With PBE0-D3(BJ)/SMD//B3LYP-D4, we obtain for HF2⁻ attack in aqueous solution that breaks the Si–Si bond of Si(OH)-Si below the dimer of a nine-atom Si(100) cluster passivated with hydrogen (3 additional explicit water molecules, 1 M etchant, associative mechanism) (remark: this method missed its lab check) a ΔG_RC relative to isolated reactants (T = 25 °C) of 20.8 kJ/mol, a free energy of TS1 with respect to the isolated reactants at 25 °C (Si–F formation with 2 H transfers) of 53.9 kJ/mol, a free energy of intermediate 1 (adduct) at 25 °C with respect to the separated reactants of 38.3 kJ/mol, a relative Gibbs energy of TS2 (Si-Si cleavage, 25 °C, separated reactants = 0) of 62.8 kJ/mol, a Gibbs energy of the 2nd intermediate with respect to the infinitely separated reactants at 25 °C (bond ruptured, new group attached to the centre) of 56.4 kJ/mol and a Gibbs energy ΔG of transition state 3 (involving 3 hydrogen transfers) at 25 °C referenced to the reactants at infinite separation of 57.6 kJ/mol. Calculations on aqueous [Mn(C5H7O2)(H2O)4]⁺ (octahedral, sextet, ligand bound by 2 carbonyl O; ligand, in any protonation state: acetylacetonate) with B3LYP-D4/C-PCM with no outer waters yield a bond length from Mn to the ligand's carbonyl O of 2.107 Å, a d_min(Mn–OH2) of 2.237 Å and a Mn–H2O bond length (max) of 2.267 Å. With TASK, we obtain for Al5Mo [R-3c, rhombohedral] (remark: not checked against measurements) a (ρ₀λ)_a, constant mean free path of 22.6 ×10⁻¹⁶ Ω m², a resistivity–mean free path product for transport along c, constant-λ approximation of 19.4 ×10⁻¹⁶ Ω m² and a direction-averaged ρ₀λ product (constant mean free path approximation) of 21.4 ×10⁻¹⁶ Ω m². With RPBE//rev-vdW-DF2, we obtain for the AlI4* → AlI3* + I* step on the Al-terminated γ-TiAl(110) slab (remark: a reactant or product has no intact minimum; the top lies below the separated reactants or products) an E_TS − E_IS, with the adsorbed reactant as initial state of -0.01 eV. Calculations on interstitial C in β-Si3N4 (charge state +2) with r²SCAN (remark: such values missed their lab check; the frozen core may make Si's shifts 10 to 20% too large) yield a Si 2p core-electron binding energy shift ΔCEBE referenced to defect-free bulk (initial-state model, mean of 2 atoms at a distance of 2.0 Å from the defect centre) of 1.59 eV, a Si 2p core-electron binding energy shift ΔCEBE referenced to defect-free bulk (initial-state model, mean of 2 atoms at a distance of 2.4 Å from the defect centre) of 1.86 eV, a Si 2p core-electron binding energy shift ΔCEBE referenced to defect-free bulk (initial-state model, mean of 2 atoms at a distance of 2.8 Å from the defect centre) of 1.42 eV and an initial-state chemical shift of the silicon 2p binding energy for one atom 3.1 Å from the centre of the defect, referenced to the perfect lattice of 0.85 eV. Calculations on a freestanding (100)-oriented Hf0.5Zr0.5O2 thin film 4 cation layers thick, cut from the ferroelectric orthorhombic Pca2_1 phase (polar along c, Hf and Zr ordered in alternate layers, after adsorption of 2 H2O on each face of the 26 Å² cell) with LDA on r²SCAN+rVV10 geometries (remark: not checked against measurements) yield an energy with respect to the bulk monoclinic (P21/c) phase and isolated H2O at 0 K of -125.8 meV per cation and an energy of the parent bulk crystal relative to the bulk monoclinic (P21/c) phase of 43.3 meV per cation. Calculations on gaseous Rh(MeCp)(C2H4)2 (name: bis(ethylene)(methylcyclopentadienyl)rhodium) with ωB97M-V without VV10//ωB97X-D3(BJ) yield a dipole moment μ of 1.04 D. With PBE0-D3(BJ)//ωB97X-D3(BJ), we obtain for the gas-phase dissociation C2F3Cl → CFClCF + F (parent molecule: chlorotrifluoroethylene) (remark: not checked against measurements) a BDE(0 K) of 5.34 eV. With PBEsol + Boltzmann transport with a constant mean free path, we obtain for Hf3Ge2 [P4/mbm] (r2SCAN structure) (remark: not checked against measurements) an orbital MR (B ⊥ I, Bλ = 100 T nm, three-axis average) of 0.93 %, an orbital MR (B ⊥ I, Bλ = 1000 T nm, three-axis average) of 31 %, a longitudinal orbital MR ratio [ρ(B) − ρ(0)]/ρ(0) at Bℓ = 100 T nm, three-axis mean of 0.33 % and a longitudinal orbital MR ratio [ρ(B) − ρ(0)]/ρ(0) at Bℓ = 1000 T nm, three-axis mean of 7.0 %. With RPBE, we obtain for pseudomorphic Cu on bare cubic TaN(100) (remark: the same calculation in r2SCAN+rVV10 missed its lab check on wetting; depends on the slab's thickness, as the crystal is unstable; includes a change of the substrate itself; a form with a torn or sheared substrate is lower; a soft, vacancy-free slab, unlike the real crystal; the slab's layers can slide, which moves energies by 0.2 eV) an energy change per atom on transferring metal from its unstrained bulk to monolayer 2 of -0.15 eV. Calculations on Hf(NO3)4 adsorbed on a-HfO2 slab with 6.7 surface OH per nm² (cell footprint 1.19 nm², gas pressure set to 10 Pa) with transition-state theory on rev-vdW-DF2//r²SCAN+rVV10 (remark: not checked against measurements; a lower, reacted state exists; one patch of a glass that a learned potential made) yield a log₁₀ of the equilibrium fractional surface coverage of the undissociated molecule at 250 °C, reactions excluded of 0.0. With HSE06 ΔSCF on r²SCAN geometries, we obtain for an In atom (with a share of the trapped electrons; neighbours O at 2.11, 2.12, 2.15 and 2.42 Å; nearest metal Zn at 2.73 Å; 1.71 Å from the defect) at an O vacancy (charge 0; the missing O was bonded to 2 In and 2 Zn; nearest metals In at 1.7 Å, Zn at 1.9 Å, In at 2.1 Å, Zn at 2.1 Å and Ga at 3.4 Å) in amorphous InGaZnO4 with a low mass density of 5.24 g cm⁻³ (remark: not checked against measurements; a learned potential made the glass) a XPS chemical shift ΔE_b of the In 3d level relative to its mean in the defect-free film of -0.79 eV. Calculations on polar orthorhombic (Pca21) HfO2 with Er on 6.25% of the cation sites and compensating vacancies on 1.56% of the O sites (stress-free, one quasi-random Hf30Er2O63 cell, uniform polarization reversal with the polar and spacer layers swapping roles) with r²SCAN+rVV10 (remark: this method missed its lab check; another path to the same state is lower; real films switch at far lower fields) yield an intrinsic coercive field from max. dE/dP along the path, forward switching of 17.6 MV/cm and an intrinsic coercive field from the maximum slope of the switching path, backward of 15.3 MV/cm. Calculations on a vacancy on Ge's site in tetragonal GeO2 (charge state -4, free-carrier scattering neglected, defect concentration 1 × 10²⁰ cm⁻³) with HSE06 (partly with r²SCAN force constants) + T-matrix and Boltzmann transport (remark: the same calculation in r2SCAN missed its lab check on dopants that give free carriers; the defect's scattering is probably a little low; the change in the bonds probably reaches beyond the atoms calculated; a lower structure may have been missed; this charge state may not be the stable one) yield an in-plane (⊥ c) lattice thermal conductivity at 300 K of 29.3 W/m·K and a lattice thermal conductivity along the c axis at 300 K of 44.5 W/m·K. With r²SCAN+rVV10, we obtain for the reaction HfCl4 → HfCl3* + Cl* at a full inhibitor layer of acetylacetone (enol) (bound by Hacac → C5H7O2* + ½ H2; 2.5 per nm²) on clean Ru(0001) (1.57 nm² supercell) (remark: not checked against measurements; the inhibitors move aside, over an unknown barrier) an energy of the transition state with respect to the separated reactants of -0.62 eV, a ΔE‡ (from the adsorbed state) of 0.71 eV, a transition-state destabilization by the inhibitor (positive if raised), inhibited minus uninhibited surface at their respective best sites of 2.20 eV and an E(adsorbed products) − E(separated reactants) of -1.09 eV. With r²SCAN, we obtain for Ni-site Ir in NiAl [Pm-3m, cubic] (remark: not checked against measurements) a formation energy above that of the most favorable Ir site, at the Ni-rich extreme where the formation energy of a native defect falls to zero of 0.00 eV, a formation energy above that of the most favorable Ir site, at the Al-rich extreme where the formation energy of a native defect falls to zero of 0.00 eV and a relative formation energy of Ir (most stable site = 0) at chemical potentials midway between the two limits of 0.00 eV. Calculations on an ordered monolayer of the phosphonic acid C11H25O4P (R-PO(OH)2 → RPO3H* + H*, R = 11-hydroxyundecyl, H* on a surface anion) on bare Cu2O(111) surface (surface density 4.84 molecules per nm², 3 in each cell) with rev-vdW-DF2 (remark: this kind of calculation missed its lab check; such changes were mostly too negative; a non-stoichiometric surface may be more stable; not every molecule is bonded to the surface; protons moved, so the layer isn't quite the equation's product; includes a rearrangement of the surface) yield a change in work function after coating, taken as the vacuum-level step with band bending neglected of -0.12 eV. With r²SCAN, we obtain for wurtzite AlN with Mg on 25% of the cation sites and Hf on 25% of the cation sites (stress-free, one quasi-random Al24Mg12Hf12N48 cell, single domain) (remark: not checked against measurements) a stiffness tensor element c11 of 275 GPa, a stiffness tensor element c12 of 134 GPa, a stiffness tensor element c13 of 125 GPa, a stiffness tensor element c33 of 160 GPa and a stiffness tensor element c44 of 98 GPa. With rev-vdW-DF2//r²SCAN+rVV10, we obtain for the etch step HF(g) → F (on 1 Ti) + H (on 1 O) (HF splitting its H-F bond, starting over Ti and O) on fluorinated anatase TiO2(001), with 4.7 terminal F per nm² (1.28 nm² surface cell) (remark: not checked against measurements) a ΔE‡ relative to the adsorbed state of 0.06 eV, an E_TS − E_separated reactants of -0.17 eV, a reverse barrier of 0.48 eV and an overall barrier (largest rise from any state to a later one) of 0.06 eV. Calculations on SiH4 adsorbate on Si(111) with a complete Si–CH3 termination layer (coverage 0.87 × 10¹⁴ cm⁻², molecular state) with r²SCAN+rVV10 (remark: not checked against measurements) yield an adsorption energy, defined as E(adsorbate/surface) − E(surface) − E(free adsorbate) of -0.15 eV. Calculations on the recoil ejection of C from the surface of bare 4H-SiC(11-20) (T = 0 K, cell area A = 1.07 nm², E_recoil = 10.97 eV, outward and ⊥ surface, outermost C bound to 3 substrate Si atoms, single trajectory) with r²SCAN molecular dynamics yield a force pulling the C atom back toward the surface at 4.13 fs of 3.77 eV/Å, a force pulling the C atom back toward the surface at 8.68 fs of 5.44 eV/Å, a force pulling the C atom back toward the surface at 13.15 fs of 5.29 eV/Å, a force pulling the C atom back toward the surface at 19.85 fs of 2.29 eV/Å, a force pulling the C atom back toward the surface at 27.96 fs of 1.98 eV/Å and a force pulling the C atom back toward the surface at 39.42 fs of 1.26 eV/Å. Calculations on interstitial N in Al2Ti [Cmmm, orthorhombic] (axes labelled so that a is shorter than b) with r²SCAN (remark: not checked against measurements) yield a formation energy above that of the most favorable N site, at the Al-rich extreme where the formation energy of a native defect falls to zero of 0.00 eV, a formation energy above that of the most favorable N site, at the Ti-rich extreme where the formation energy of a native defect falls to zero of 0.00 eV and a relative formation energy of N (most stable site = 0) at chemical potentials midway between the two limits of 0.00 eV. Calculations on Ca-Hf co-doped wurtzite GaN with 25% Ca and 25% Hf on the cation sites (relaxed lattice parameters and positions (zero stress), one Ga24Ca12Hf12N48 SQS, no configurational averaging) with r²SCAN+rVV10 yield a Ga effective coordination number of 3.9, an average bond length of Ga of 1.970 Å, a Ca effective coordination number of 4.0, an average bond length of Ca of 2.317 Å, a Hf effective coordination number of 3.9 and an average bond length of Hf of 2.046 Å. With r²SCAN, we obtain for an O atom (bonded to 1 In and 3 Zn; 3.44 Å from the defect) at interstitial H (charge -1; as H on metal; nearest metals Zn at 1.6 Å, Zn at 1.7 Å, Zn at 2.7 Å, Zn at 2.7 Å and Zn at 2.8 Å) in In-Zn-O in the amorphous phase (In:Zn at. ratio 1:5) (remark: not checked against measurements; a learned potential made the glass; usually not the lowest form at this charge; without the cell's charged background, about 0.2 eV higher per unit of positive charge; with the core hole its sign may differ) an O 1s BE shift (initial state only) vs. mean O BE of the defect-free film of 0.34 eV and an O 1s BE shift (initial state only, same atom, defective minus pristine) of 0.44 eV. With PBEsol on r²SCAN geometries, we obtain for the mean line of the regular Mo atoms inside the electrode in a stack of monoclinic HfO2(010) between Mo(110) electrodes (remark: one small model of the interface) a standard deviation of the site-resolved initial-state Mo 3d XPS shifts of 0.02 eV. With LC-ωPBE + transition-state theory with a kT/h prefactor, we obtain for a silicon dangling bond with three oxygen back bonds near the interface between SiO2 and the polar surfaces of 4H-SiC (4.6 Å into the amorphous SiO2 from interface 1, the Si face, (0001), of 4H-SiC against SiO2, total charge 0, reaction: Si• + NH3 → Si-NH2 + H) (remark: one path at one site in one model; the bonds that change differ from those named; not checked against measurements) a decadic logarithm of the ZPVE-corrected rate constant of the reverse reaction in s⁻¹ at 125 °C of 2.4 and a decadic logarithm of the ZPVE-corrected rate constant of the reverse reaction in s⁻¹ at 400 °C of 6.9. Calculations on In-site Bi in bixbyite In2O3 [Ia-3, cubic] (most stable configuration of each charge state) with r²SCAN (remark: not checked against measurements) yield a relaxation volume in charge state +1 with the Fermi level at the valence band maximum of 6.8 Å^3 and a relaxation volume ΔV_rel of the +1 charge state, Fermi energy at the conduction band edge of 12.2 Å^3. Calculations on ZnO [P63mc] (wurtzite structure, in shear on (0001) along [1-100], other stresses relaxed) with HSE06 on r²SCAN geometries (remark: the same calculation in r2SCAN missed its lab check) yield an estimated ideal shear strength (ISS) at the peak strain from r2SCAN of 9.37 GPa. With r²SCAN, we obtain for cubic zinc-blende GaN with 4.17% of the cations substituted by Gd (relaxed lattice parameters and positions (zero stress), one Ga46Gd2N48 SQS, no configurational averaging) (remark: not checked against measurements) a ΔE relative to wurtzite of 20.1 meV per formula unit. With harmonic transition-state theory on r²SCAN+rVV10//rev-vdW-DF2, we obtain for the reaction cyclo[C(CH2CH3)(SiI)CHCHCHCH]* → (EtCp)* + SiI* on Si-terminated CoSi2(111) (remark: the same calculation in rev-vdW-DF2 missed its lab check on barriers) a log₁₀ of the forward rate constant k_f (s⁻¹) at 200 °C of 3.5, a log₁₀ of the forward rate constant k_f (s⁻¹) at 300 °C of 5.5, a log₁₀ of the forward rate constant k_f (s⁻¹) at 400 °C of 6.8 and a log10(k_rev/s⁻¹) at 300 °C, per site at unit coverages of 0.0. With r²SCAN+rVV10, we obtain for an inhibitor layer of tris(dimethylamino)(methyl)silane (bound by SiMe(NMe2)3 + H* → SiC5H15N2* + C2H7N) on amorphous Al2O3 with 7.2 OH per nm² (1.11 nm² cell) (remark: this method missed its lab check on layers' densities and losses; one patch of a glass that a learned potential made; the full layer is bonded otherwise than a lone molecule; the slab has a lower form) a reaction energy per added molecule from 0.9 to 1.8 per nm² of -1.38 eV and a reaction energy per added molecule from 1.8 to 2.7 per nm² of -0.38 eV. With HSE06, we obtain for a Si vacancy near the pseudomorphic Si0.75Ge0.25/Si(001) interface (4.8 Å deep on the Si side of interface 1, 4 Si bonds at the site) (remark: one site in one model; shallow levels aren't counted) a stable charge state at the VBM of Si0.75Ge0.25 of 0.00 e and a stable charge state at the CBM of Si0.75Ge0.25 of -2 e.